TaSi₃C₄ (P3m1), point defect Mo(Si) (site 2 of 3), 1 of 12 replaced by DFT (PBEsol) => energy of substitution 2.3 eV
SrSiO₃ (strontium metasilicate) (P-1), point defect Se(O) (site 7 of 9), 1 of 18 replaced by SevenNet-l3i5+D3(BJ) (machine-learned potential) => energy of substitution 4.9 eV
Ti6GaC (R-3), P substituting for C, 1 in 4 by HSE06 hybrid DFT (remark: doubtful: it includes the strain energy of another functional's geometry) => energy of substitution 1.1 eV
Nb₅Si₃ (pentaniobium trisilicide) (Fmmm), point defect Bi(Si) (site 3 of 3), 1 of 12 replaced by HSE06 hybrid DFT => energy of substitution 4.5 eV
Zn₂AgSc (Fm-3m), point defect Lu(Sc), 1 of 8 replaced by DFT (PBEsol) => energy of substitution 0.2 eV
zinc-blende gallium mononitride, point defect Br(N), 1 of 16 replaced by r2SCAN meta-GGA => energy of substitution 5.7 eV
Al₃Ga₃P₅As (P2), point defect Ge(Al) (next to 1 As and 3 P), 1 of 6 replaced by MS0 (remark: doubtful: it includes the strain energy of another functional's geometry) => energy of substitution 2.4 eV
hexagonal tungsten silicide, point defect Sr(W), 1 of 9 replaced by DFT-LDA (remark: doubtful: it includes the strain energy of another functional's geometry) => energy of substitution 4.1 eV
V₂Si₂O₇ (C2/m), point defect In(Si), 1 of 6 replaced by HSE06 hybrid DFT (remark: doubtful: the cell isn't fully relaxed) => energy of substitution 5.6 eV
ZrHf₃S₇Se (P3m1), point defect P(S) (site 1 of 7), 1 of 28 replaced by r2SCAN meta-GGA (remark: doubtful: it includes the strain energy of another functional's geometry) => energy of substitution 3.0 eV
AlRu₄Hf₃ (R-3m), point defect W(Hf) (14-fold site), 1 of 12 replaced by r2SCAN meta-GGA => energy of substitution 1.2 eV
Co₃Ca₂O₈ (C2/m), point defect F(O) (site 1 of 3), 1 of 16 replaced by r2SCAN+rVV10 (remark: doubtful: it includes the strain energy of another functional's geometry) => energy of substitution -1.3 eV
Al₇Ag₅ (Pm), point defect Cd(Ag) (site 1 of 4), 1 of 10 replaced by GAM => energy of substitution 0.3 eV
SnAuScS₂Se (Cmcm), point defect Br(Se), 1 of 6 replaced by HSE06 hybrid DFT (remark: doubtful) => energy of substitution 0.5 eV
ZnCu₄La₂Si₃ (C222), point defect Al(Si) (4-fold site), 1 of 9 replaced by HSE06 hybrid DFT => energy of substitution 0.2 eV
Sn₃PdSr₂ (Fmmm), point defect Pt(Pd), 1 of 4 replaced by N12 (remark: doubtful: it includes the strain energy of another functional's geometry) => energy of substitution -0.1 eV
K2SiP2 (Ibam), In substituting for Si, 1 in 6 by revTPSS (remark: doubtful: it includes the strain energy of another functional's geometry) => energy of substitution 1.4 eV
Zn₃Hg₃Cd₂S₈ (P-4), point defect Mg(Zn) (site 1 of 2), 1 of 6 replaced by r2SCAN+D3(BJ)-ATM => energy of substitution -1.3 eV
Ti₃La₄O₁₂ (R-3), point defect Pd(Ti) (site 1 of 2), 1 of 6 replaced by DFT (PBEsol) => energy of substitution 8.4 eV
HgP₂ (Cm), point defect As(P) (site 2 of 2), 1 of 24 replaced by rVV10 => energy of substitution 0.1 eV
ordered In₀.₅Al₀.₅P (Pm), point defect Si(P) (site 1 of 6), 1 of 12 replaced by PET-OMAD-S (machine-learned potential) => energy of substitution 1.8 eV
A15 Mo3Si (Pm-3n), Ir substituting for Mo, 1 in 24 by SCAN+rVV10 (remark: doubtful: it includes the strain energy of another functional's geometry) => energy of substitution 0.7 eV
Cu3GaAl2Se6 (C2), Sn substituting for Al (site 1 of 3), 1 in 8 by HSE06 hybrid DFT (remark: doubtful: it includes the strain energy of another functional's geometry) => energy of substitution 2.7 eV
rh-diindium trioxide, point defect Au(In), 1 of 12 replaced by PET-OMat-S (machine-learned potential) => energy of substitution 5.3 eV